compound; space group; functional; result
Pd8Ti2Mg; C2/m; r2SCAN; "interband ε2 (0.5 eV) 74; interband ε2 (0.75 eV) 50; interband ε2 (1 eV) 41; interband ε2 (1.25 eV) 36; interband ε2 (1.5 eV) 32; interband ε2 (2 eV) 28"
NiCo4Nb; F-43m; r2SCAN; "interband ε2 (0.5 eV) 68; interband ε2 (0.75 eV) 75; interband ε2 (1 eV) 60; interband ε2 (1.25 eV) 50; interband ε2 (1.5 eV) 35; interband ε2 (2 eV) 30"
Y3MgAl8; R3m; r2SCAN; "interband ε2 (0.5 eV) 98; interband ε2 (0.75 eV) 57; interband ε2 (1 eV) 35; interband ε2 (1.25 eV) 27; interband ε2 (1.5 eV) 32; interband ε2 (2 eV) 34"
Ga5MgSc4; P4/mmm; r2SCAN; "interband ε2 (0.5 eV) 49; interband ε2 (0.75 eV) 40; interband ε2 (1 eV) 36; interband ε2 (1.25 eV) 40; interband ε2 (1.5 eV) 35; interband ε2 (2 eV) 25"
Sr2Ni4GeSi; P-3m1; r2SCAN; "interband ε2 (0.5 eV) 4.2; interband ε2 (0.75 eV) 3.4; interband ε2 (1 eV) 4.9; interband ε2 (1.25 eV) 9.7; interband ε2 (1.5 eV) 14; interband ε2 (2 eV) 9.5"
BaRh2Sn; P63/mmc; r2SCAN; "interband ε2 (0.5 eV) 34; interband ε2 (0.75 eV) 33; interband ε2 (1 eV) 27; interband ε2 (1.25 eV) 15; interband ε2 (1.5 eV) 15; interband ε2 (2 eV) 12"
Zn2Pd8S; Immm; r2SCAN; "interband ε2 (0.5 eV) 61; interband ε2 (0.75 eV) 48; interband ε2 (1 eV) 40; interband ε2 (1.25 eV) 29; interband ε2 (1.5 eV) 25; interband ε2 (2 eV) 22"
InAuPt2Mg2La3; Amm2; r2SCAN; "interband ε2 (3 eV) 9.3; interband ε2 (5 eV) 6.7"
Au3CuCa2Ge4; P-4m2; r2SCAN; "interband ε2 (0.5 eV) 83; interband ε2 (0.75 eV) 34; interband ε2 (1 eV) 31; interband ε2 (1.25 eV) 20; interband ε2 (1.5 eV) 11; interband ε2 (2 eV) 8.7"
Y5PS5; C2/m; r2SCAN; "interband ε2 (0.5 eV) 1.9; interband ε2 (0.75 eV) 2.2; interband ε2 (1 eV) 6.1; interband ε2 (1.25 eV) 5.0; interband ε2 (1.5 eV) 2.5; interband ε2 (2 eV) 0.82"
IrRuFeW; Pmmm; r2SCAN; "interband ε2 (0.5 eV) 108; interband ε2 (0.75 eV) 62; interband ε2 (1 eV) 55; interband ε2 (1.25 eV) 54; interband ε2 (1.5 eV) 53; interband ε2 (2 eV) 40"
rock-salt lanthanum bismuthide; -; r2SCAN+rVV10; "interband ε2 (0.5 eV) 4.7; interband ε2 (0.75 eV) 12; interband ε2 (1 eV) 12; interband ε2 (1.25 eV) 13; interband ε2 (1.5 eV) 12; interband ε2 (2 eV) 9.7"
Ba4Mg3Au; P4/mmm; r2SCAN; "interband ε2 (3 eV) 6.3; interband ε2 (5 eV) 2.5"
Pd4LaCa; F-43m; r2SCAN; "interband ε2 (0.5 eV) 34; interband ε2 (0.75 eV) 30; interband ε2 (1 eV) 39; interband ε2 (1.25 eV) 29; interband ε2 (1.5 eV) 27; interband ε2 (2 eV) 16"
SnZnSr2N; P21/m; r2SCAN+rVV10; "interband ε2 (3 eV) 9.4; interband ε2 (5 eV) 5.3"
La3PTe2; C2/c; r2SCAN+rVV10; "interband ε2 (3 eV) 4.9; interband ε2 (5 eV) 8.8"